DFT results

Task: estimate the r2SCAN+rVV10 result for a surface Ru atom (bonded to 9 Ru, and to O and C of the adsorbate; 1.2 Å below the adsorbate-free surface's top heavy atom; one of 2 alike) beside intact adsorbed RuCpEt(CO)2 on O(2×2)/Ru(0001) surface with hcp-site O at 1/4 ML coverage (coverage 0.99 per nm²) (remark: at best metastable, as a reacted form is lower).
Answer: smallest bonded Ru–Ru distance 2.56 Å, longest Ru-Ru bond distance 2.74 Å, substrate–adsorbate bond distance d(Ru–O) 2.15 Å and substrate–adsorbate bond distance d(Ru–C) 2.28 Å